First-principles data

DFT (PBEsol) predicts that Al9In3S14 (space group Pm) has a volumetric mass density of 3.432 g/cm3, an average nearest-neighbor distance ⟨d_NN⟩ of 2.411 angstrom, a cell parameter a of 9.289 angstrom, a unit-cell parameter b of 3.472 angstrom, a c lattice constant of 16.08 angstrom and an angle β between the conventional lattice vectors a and c of 104.9 °.
DFT (PBEsol) gives GaVO3 (space group R-3) a volumetric mass density of 5.705 g/cm3, an average nearest-neighbor distance ⟨d_NN⟩ of 1.930 angstrom, a cell parameter a of 4.965 angstrom, a c lattice constant of 13.80 angstrom and an average bond length from Ga to its 6 closest atoms of 2.006 angstrom.
DFT (PBEsol) predicts that Al6N3As2P (space group P31m) has a volumetric mass density of 3.403 g/cm3, an average nearest-neighbor distance ⟨d_NN⟩ of 2.045 angstrom, a cell parameter a of 6.070 angstrom, a c lattice constant of 5.884 angstrom, an average bond length from P to its 4 closest atoms of 2.287 angstrom and an average bond length from As to its 4 closest atoms of 2.360 angstrom.
In the lab, ZnAl2O4 (Fd-3m) shows a density of 4.62 g/cm³ (gahnite, 298 K, specific gravity) and a = 8.086 Å (spinel, X-ray diffraction). DFT (LDA) predicts that ZnAl2O4 spinel (space group Fd-3m) has a volumetric mass density of 4.747 g/cm3, an average nearest-neighbor distance ⟨d_NN⟩ of 1.902 angstrom, a cell parameter a of 8.006 angstrom and an average bond length from Zn to its 4 closest atoms of 1.924 angstrom.